With RPA+ on HSE06's orbitals, we obtain for Zr migration by the interstitial mechanism in SiC (4H, charge +4) (remark: this method missed its lab check) a hopping barrier within the (0 0 1) plane of 1.99 eV.
Calculations on v_Ga-mediated Zr_Ga diffusion in β-Ga2O3 (q=-2) with r2SCAN meta-GGA (remark: r2SCAN's barrier changed by -0.36 eV from the smaller supercell to the larger, so it may not be converged in the cell's size; this method missed its lab check) yield a migration energy along the [0 1 0] direction of 2.12 eV.
With HSE06 hybrid DFT, we obtain for La migration by the interstitial mechanism in Si (diamond-cubic, charge +3) (remark: At the highest saddle the closed shell isn't the lowest electronic state; If the spin changes on the way, to 2 unpaired electrons, the barrier in r2SCAN could be as low as 0.94 eV; If the spin changes on the way, to 2 unpaired electrons, the barrier in HSE06 could be as low as 1.17 eV) a ΔEm for three-dimensional migration of 1.28 eV.
With HSE06 hybrid DFT, we obtain for interstitial vanadium diffusion in α-quartz SiO2 (q=+2, unpaired electrons: 3) (remark: this method missed its lab check) a migration energy along the [0 0 1] direction of 0.43 eV.
Calculations on In migration by the interstitial mechanism in Al2O3 (corundum, charge +3) with HSE06 hybrid DFT (remark: r2SCAN's value in the smaller cell, where this and the later corrections are taken, differs from the larger cell's by 0.22 eV; this method missed its lab check) yield a ΔEm for three-dimensional migration of 3.28 eV.
With HSE06 hybrid DFT, we obtain for Al migration by the interstitial mechanism in BN (hexagonal, charge +3) (remark: this method missed its lab check) a hopping barrier within the (0 0 1) plane of 0.62 eV.
Calculations on La_i migration in zircon-type ZrSiO4 (I41/amd) (q=+3) with HSE06 hybrid DFT (remark: In r2SCAN a form with the displaced host atom further from the guest, or the host further rearranged, lies up to 0.2 eV below the lowest compact form) yield a migration energy along [0 0 1] of 1.77 eV.
Calculations on v_Be-mediated Sc_Be diffusion in wurtzite BeO (P63mc) (q=-1) with HSE06 hybrid DFT yield a barrier to migration along the (0 0 1) plane of 2.39 eV.
Calculations on P_i migration in rutile GeO2 (P42/mnm) (q=+3) with HSE06 hybrid DFT yield a ΔEm for 3D migration of 2.94 eV.
Calculations on C_i migration in cuprite Cu2O (Pn-3m) (q=0) with r2SCAN meta-GGA (remark: In r2SCAN the search met a form with two or more host atoms on other elements' sites, 1.3 eV under the path's top) yield a ΔEm for 3D migration of 1.34 eV.
With HSE06 hybrid DFT, we obtain for v_Y-mediated La_Y diffusion in rhombohedral YOF (R-3m) (q=-3) a barrier to migration along the (0 0 1) plane of 3.35 eV and a maximum saddle-point energy of jumps in which the solute moves of 3.09 eV.
With HSE06 hybrid DFT, we obtain for Ru_i migration in monoclinic ZrO2 (P21/c) (q=+1, unpaired electrons: 1) a barrier to migration along the (1 0 0) plane of 3.02 eV.
With CCSD(T) embedded in RPA+, we obtain for N_i migration in rutile SnO2 (q=+3) (remark: this method missed its lab check) a migration energy along the [0 0 1] direction of 0.60 eV.
Calculations on Ag migration by the interstitial mechanism in Ag3PS4 (P-43n) (charge: 1, path: the easiest) with HSE06 on a learned potential's paths yield a migration barrier of 0.13 eV.
With HSE06 hybrid DFT, we obtain for As_i migration in diamond-cubic Ge (q=+1) a ΔEm for three-dimensional migration of 0.19 eV.
With r2SCAN on a learned potential's paths, we obtain for migration of the In vacancy in Rh2O3(II)-type In2O3 (ion charge: 3, path: the easiest) a migration barrier of 0.92 eV.